At the r2SCAN level, Zr2AgGe2 [P4/mbm] shows a formation energy of -0.59 eV per atom.
At the r2SCAN level, hexagonal Zr₆MoSb₂ [P6̄2m, #189] shows a formation energy of -0.50 eV per atom.
According to r2SCAN, FeNi9Sb2 [P4/mmm] has a formation energy of -0.09 eV per atom.
At the r2SCAN+rVV10 level, hexagonal Fr₃OI [P6₃/mmc, #194] shows a formation energy of -1.43 eV per atom.